HfTiNbN3 [P3m1] was studied in DFT (r2SCAN), where its density of states within about 0.2 eV of the Fermi level equals 0.372 states/eV per atom.
Mn2PdNi6 [C2/m] was studied in DFT (r2SCAN), where its density of states within about 0.2 eV of the Fermi level equals 0.788 states/eV per atom, its spin polarisation near the Fermi level equals -65.50 % and its largest spin moment on one atom equals 3.756 μB.